Within DFT-HSE06, Ni on the Cu site in Al₃CuY₂ (space group No. 156) (on 1 of 4 sublattice sites) (remark: doubtful: it includes the strain energy of another functional's geometry) is found to have a substitution energy of 0.0 eV.
Pb on the Ag site (site 2 of 3) in CuAg₂ (space group No. 164) (on 1 of 24 sublattice sites) was studied in DFT-PBEsol (remark: doubtful), where its substitution energy equals 0.6 eV.
Within DFT-PBEsol, Sn on the C site in Si₃CGe₂ (space group No. 20) (on 1 of 4 sublattice sites) is found to have a substitution energy of 1.3 eV.
Cd on the Au site in GaCr₄AuS₈ (space group No. 216) (on 1 of 4 sublattice sites) was studied in DFT-PBEsol (remark: not the ground state), where its substitution energy equals -0.9 eV.
Mn on the Pd site in orthorhombic palladium monosilicide (on 1 of 16 sublattice sites) was studied in DFT-HSE06 (remark: doubtful: it includes the strain energy of another functional's geometry), where its substitution energy equals 2.3 eV.
Within DFT-r2SCAN, Cl substituting for S (next to 3 Sn) in HfSn3S2Se6 (space group Pm) (1 in 8) (remark: doubtful: it includes the strain energy of another functional's geometry) is found to have a substitution energy of -0.8 eV.
Zn on the Ag site in In₅Ag₂Ca (space group No. 71) (on 1 of 6 sublattice sites) was studied in PET-MAD-S 1.6 (machine-learned potential), where its substitution energy equals 0.1 eV.
Al substituting for B (3-fold site) in LaB3O6 (space group C2/c) (1 in 12) was studied in DFT (LDA) (remark: doubtful: it includes the strain energy of another functional's geometry), where its substitution energy equals -0.8 eV.
Ge on the Si site in Au₃RbSi (space group No. 146) (on 1 of 7 sublattice sites) was studied in DFT-r2SCAN, where its substitution energy equals 0.2 eV.
Ag on the Zn site (9-fold site) in AlZn₂Ba₂ (space group No. 12) (on 1 of 12 sublattice sites) was studied in OFR2 (remark: doubtful: it includes the strain energy of another functional's geometry), where its substitution energy equals -0.1 eV.
Within SevenNet-l3i5+D3(BJ) (machine-learned potential), Zr on the Fe site in epsilon-iron monosilicide (space group No. 198) (on 1 of 32 sublattice sites) is found to have a substitution energy of 1.1 eV.
Ga on the Pt site in AgPt₂Zr (space group No. 139) (on 1 of 16 sublattice sites) was studied in r2SCAN+SOC (remark: doubtful: it includes the strain energy of another functional's geometry), where its substitution energy equals 1.1 eV.
B substituting for Al in AgAlO2 (space group Pna21) (1 in 8) was studied in PET-MAD-S 1.6+D3(BJ) (machine-learned potential), where its substitution energy equals 1.9 eV.
Within DFT-HSE06, Nb on the Ta site in TaTi₃C₂N₂ (space group No. 166) (on 1 of 4 sublattice sites) is found to have a substitution energy of 0.2 eV.
Within DFT-HSE06, Sn on the Al site (site 1 of 7) in Al₇GaP₇As (space group No. 8) (on 1 of 14 sublattice sites) is found to have a substitution energy of 2.4 eV.
Within SevenNet-0 (machine-learned potential), Ti on the In site (site 2 of 5) in GaIn₅As₂Sb₄ (space group No. 8) (on 1 of 15 sublattice sites) is found to have a substitution energy of 0.1 eV.
Sn substituting for Se in Ag3NO3Se (space group R3c) (1 in 4) was studied in DFT-r2SCAN, where its substitution energy equals -0.1 eV.
Within DFT-HSE06, Ag on the Rh site in ZnRhHfSc (space group No. 216) (on 1 of 8 sublattice sites) (remark: doubtful: it includes the strain energy of another functional's geometry) is found to have a substitution energy of 2.0 eV.
Within DFT-PBEsol, Pb on the In site in silver indium telluride (space group No. 33) (on 1 of 8 sublattice sites) is found to have a substitution energy of 0.9 eV.
Co on the In site in rock-salt indium arsenide (space group No. 225) (on 1 of 27 sublattice sites) was studied in PET-OMat-S (machine-learned potential), where its substitution energy equals 0.0 eV.
Within MACE-MPA-0 (machine-learned potential), Sn on the Bi site in Bi₂VHf₆ (space group No. 157) (on 1 of 6 sublattice sites) is found to have a substitution energy of -0.5 eV.
Mo on the Ti site (11-fold site) in Ti₂As (space group No. 157) (on 1 of 18 sublattice sites) was studied in DFT-PBEsol, where its substitution energy equals 1.4 eV.
Within DFT-PBEsol, Ge on the vanadium site in Co₃V (space group No. 221) (on 1 of 8 sublattice sites) is found to have a substitution energy of 0.3 eV.
Li on the Ag site (next to 3 Ag, 12 Au and 1 Sr) in Ag₃Au₈Sr (space group No. 8) (on 1 of 9 sublattice sites) was studied in DFT-HSE06 (remark: doubtful: it includes the strain energy of another functional's geometry), where its substitution energy equals -0.9 eV.
Cu substituting for Hf in Hf2Si (space group I4/mcm) (1 in 16) was studied in DFT-r2SCAN, where its substitution energy equals 2.8 eV.
S on the Br site in KHBr₂ (space group No. 140) (on 1 of 16 sublattice sites) was studied in optB86b-vdW (remark: doubtful: it includes the strain energy of another functional's geometry), where its substitution energy equals 2.3 eV.
Within r2SCAN+D3(BJ)-ATM, V substituting for Hf in Hf2CSn (space group R-3m) (1 in 14) (remark: doubtful: it includes the strain energy of another functional's geometry) is found to have a substitution energy of 1.3 eV.
Within DFT-PBEsol, Zn on the Cu site in CuLaBaO₄ (space group No. 107) (on 1 of 5 sublattice sites) is found to have a substitution energy of -1.0 eV.
Hg substituting for Zn in Mg3Pt4Zn (space group C2/m) (1 in 4) was studied in DFT-HSE06, where its substitution energy equals 1.2 eV.
Pt on the Co site in Ni₅CoFe₆ (space group No. 123) (on 1 of 4 sublattice sites) was studied in PET-OMat-S (machine-learned potential), where its substitution energy equals -0.5 eV.
Ge substituting for Ga (site 4 of 7) in Ga7P3As4 (space group Imm2) (1 in 14) was studied in mBEEF (remark: doubtful: it includes the strain energy of another functional's geometry), where its substitution energy equals 1.9 eV.
Au on the Ag site (10-fold site) in AgSrO₂ (space group No. 12) (on 1 of 6 sublattice sites) was studied in SCAN (remark: doubtful: it includes the strain energy of another functional's geometry), where its substitution energy equals 0.0 eV.